With r2SCAN with a full core hole, we obtain for an O atom (neighbours Ga at 1.96 Å (which has 5 O), Zn at 2.00 Å (4 O), In at 2.06 Å (4 O)) in amorphous 1:1:2 indium-gallium-zinc oxide (sample 8, generated by quenching, no defect introduced, smeared by 1 eV, energy axis anchored to the peak position measured for ZnO) (remark: such values missed their lab check; a learned potential made the glass) an onset of the O K-edge absorption (where the cross-section reaches 0.25 Mb) of 530.78 eV, a centroid of the O K-edge absorption (over 528 to 548 eV) of 538.59 eV, a peak energy of the O K-edge absorption (1st of 3 peaks) of 534.2 eV, a peak energy of the O K-edge absorption (2nd of 3 peaks) of 539.3 eV and a peak energy of the O K-edge absorption (3rd of 3 peaks) of 546.5 eV.

Calculations on an O atom (neighbours In at 2.05 Å (which has 6 O), In at 2.08 Å (6 O), In at 2.15 Å (6 O)) in amorphous In-Ga mixed oxide with a molar In-to-Ga ratio of 2:1 (sample 6, generated by quenching, no defect introduced, smeared by 1 eV, energy axis anchored to the peak position measured for ZnO) with LAK with a full core hole on r2SCAN geometries (remark: such values missed their lab check; a learned potential made the glass) yield an onset of the O K-edge absorption (where the cross-section reaches 0.25 Mb) of 531.54 eV, a centroid of the O K-edge absorption (over 528 to 548 eV) of 538.18 eV, a peak energy of the O K-edge absorption (1st of 3 peaks) of 533.5 eV, a peak energy of the O K-edge absorption (2nd of 3 peaks) of 536.4 eV and a peak energy of the O K-edge absorption (3rd of 3 peaks) of 538.3 eV.

With LAK with a full core hole on r2SCAN geometries, we obtain for an O atom (neighbours In at 2.17 Å (which has 5 O), In at 2.19 Å (6 O), In at 2.26 Å (5 O), In at 2.28 Å (5 O)) in amorphous In-Zn mixed oxide with a molar In-to-Zn ratio of 5:1 (sample 1, generated by quenching, no defect introduced, smeared by 1 eV, energy axis anchored to the peak position measured for ZnO) (remark: such values missed their lab check; a learned potential made the glass) an onset of the O K-edge absorption (where the cross-section reaches 0.25 Mb) of 531.26 eV, a centroid of the O K-edge absorption (over 528 to 548 eV) of 538.14 eV, a peak energy of the O K-edge absorption (1st of 4 peaks) of 532.7 eV, a peak energy of the O K-edge absorption (2nd of 4 peaks) of 537.1 eV, a peak energy of the O K-edge absorption (3rd of 4 peaks) of 539.8 eV and a peak energy of the O K-edge absorption (4th of 4 peaks) of 543.4 eV.

With r2SCAN with a full core hole, we obtain for an O atom (neighbours Ga at 1.89 Å (which has 4 O), Zn at 2.00 Å (4 O), Zn at 2.03 Å (4 O), Zn at 2.11 Å (5 O)) in amorphous Ga-Zn oxide (Ga:Zn = 1:5) (defect-free, quenched sample 3, 1 eV broadening, energy scale calibrated to ZnO's measured peak) (remark: such values missed their lab check; a learned potential made the glass) an onset of the O K-edge absorption (where the cross-section reaches 0.25 Mb) of 532.55 eV, a centroid of the O K-edge absorption (over 528 to 548 eV) of 538.58 eV, a peak energy of the O K-edge absorption (1st of 2 peaks) of 534.6 eV and a peak energy of the O K-edge absorption (2nd of 2 peaks) of 540.4 eV.